- 3C-SiC (F-43m), point defect Rh_Si, 3C polytype, charge 0, spin 1/2, about C3v symmetry, nucleus: Si with 4 C at 1.86 to 1.89 Å, 3.1 Å from the atom with the most spin, mean of 3 alike: DD-PBE0 on HSE06 geometries (remark: the isotropic part lacks core polarization) isotropic hyperfine constant a(²⁹Si) 10.9 MHz, A_dip(²⁹Si) (A∥ = A_iso + 2A_dip) -0.32 MHz
- yttrium aluminum garnet (Al₅Y₃O₁₂), point defect Taᵢ: r2SCAN with HSE06 band edges (remark: a lower state may be missing; spin-orbit coupling matters here, and is left out; less sure for a partly filled d or f shell; a charge may not be stable; the host's gap may be too narrow) (+/0) defect level above the top of the valence band 5.53 eV, (+/0) defect level below the bottom of the conduction band 0.72 eV, (0/-) defect level above the top of the valence band 5.76 eV, (0/-) defect level below the bottom of the conduction band 0.49 eV
- c-In₂O₃, N_O–Ga_In complex, charge 0, spin 1/2, on the In site with 6 O at a mean 2.19 Å, about C1 symmetry, nucleus: In with 5 O at 2.17 to 2.21 Å and 1 N at 2.25 Å, 2.25 Å from the atom with the most spin: DD-PBE0 on HSE06 geometries quadrupolar coupling constant CQ of ¹¹⁵In 164 MHz, site spin magnetisation (Voronoi-cell integration) -0.002 electrons
- SiMe3(NMe2) adsorbed on fluorinated monoclinic ZrO2(001), with 7.5 bridging F per nm², coverage 0.93 per nm², intact: HSE06-D3//r2SCAN+rVV10 (remark: not checked against measurements) adsorption energy (negative if bound) -1.31 eV
- aqueous conversion of [Ce(C2H4NO2)(H2O)6]²⁺ (dodecahedral, doublet, ligand bound by 1 O on N and 1 carbonyl O, protonated at amide N) to [Ce(C2H4NO2)(H2O)8]²⁺ (tricapped trigonal prismatic, doublet, ligand bound by 1 carbonyl O, protonated at amide N), balanced by liquid water; ligand, in any protonation state: acetohydroxamate: ωB97M-V/SMD//B3LYP-D4 with no outer waters (remark: not checked against measurements) ΔG°(25 °C) 26.1 kJ mol⁻¹
- a-HfO₂-coated a-In₂O₃, In atom (bonded to 5 O at 2.07 to 2.43 Å; 2.5 Å from the defect's centre; 3.1 Å into the amorphous In2O3 from the interface) at an O vacancy (charge +2; 1.3 Å into the amorphous In2O3 from the interface) in a stack: HSE06 ΔSCF (remark: atoms' shifts narrowly missed their lab check; one small model of the interface; includes a wider rearrangement of the stack) ΔEB(In 3d) relative to the same atom in the defect-free system 0.70 eV
- In-Ga-O in the amorphous phase (In:Ga at. ratio 3:1), In atom (bonded to 6 O; 3.52 Å from the defect) at interstitial H (charge -1; as H on metal; nearest metals In at 1.8 Å, In at 1.9 Å, In at 3.0 Å, In at 3.1 Å and In at 3.1 Å): HSE06 on r2SCAN geometries (remark: such values missed their lab check, which had only other elements; a learned potential made the glass; usually not the lowest form at this charge; the sign means little, as η is near 1) ¹¹⁵In quadrupolar coupling constant C_Q -162 MHz
- bare Rh(111), ordered monolayer of the carboxylic acid C12H25NO2 (R-COOH → RCOO* + ½ H2, R = 11-aminoundecyl): rev-vdW-DF2 (remark: not checked against measurements; a small difference, which magnifies errors) differential reaction energy per molecule from 4.02 to 4.60 molecules/nm² (negative = favorable) -1.6 eV, differential reaction energy per molecule from 4.60 to 5.36 molecules/nm² (negative = favorable) -1.5 eV
- Ta adatom on free-standing single-layer 1H-MoS₂ under 2% biaxial tensile strain, with one S vacancy in the top face and one in the bottom face as close as possible: HSE06+rVV10 on r2SCAN+rVV10 geometries (remark: the same calculation in r2SCAN+rVV10 missed its lab check) E_ads at the most favorable site, referenced to the isolated atom, positive for binding 7.34 eV, saddle-point energy for permeation relative to the free atom -4.99 eV, energy at the most stable site relative to an adatom on the pristine sheet -3.91 eV, saddle-point energy for permeation through the sheet, relative to an adatom on the pristine sheet -1.56 eV
- α-cristobalite SiO2(101) with 4.9 single silanols per nm², Cl atom (in Cl2HO3Si; bonded to Si; one of 2 alike) of the adsorbed product of the step O-SiHCl2* + O3 → O-SiCl2(OOOH)* (earlier: SiHCl3 binds at O-H and loses Cl as HCl), coverage 0.61 per nm²: PBEsol ΔSCF on r2SCAN+rVV10 geometries (remark: its lab check passed, but had no case like this; the product may have lower forms) Cl 2p3/2 binding energy (referenced to the vacuum level of the adsorbate-free surface, calibrated to one measured line) 206.01 eV
- cubic perovskite TiSrO₃, point defect Sc_Sr: DD-RSH-CAM (remark: this method missed its lab check on levels) emission linewidth at 300 K for hole capture by the 0 charge state 0.72 eV
- α-Al₂O₃, point defect Be_Al, spin-polarized, total moment 1 μB at charge state 0 and 0 μB at charge state -1: DD-r2SCAN (remark: such values missed their lab check) vertical transition energy for radiative electron capture, initial charge state 0 6.19 eV, Franck-Condon photoionization energy for electron release from charge -1 9.45 eV, vertical photoluminescence energy for hole capture at charge -1 0.70 eV, E_opt (vertical), hole photoionization to the valence band from charge 0 3.96 eV